First-principles data

| Formula | Symmetry | Case | Method | Ionization potential [eV] |
|---|---|---|---|---|
| InGaNAs | R3m | (11-20)-oriented surface, t_film = 5.6 Å | hybrid DFT (HSE06) | 5.3 |
| HgZnSeTe | Pmn21 | (110)-oriented surface, t_film = 7.7 Å | DFT-LDA | 5.4 |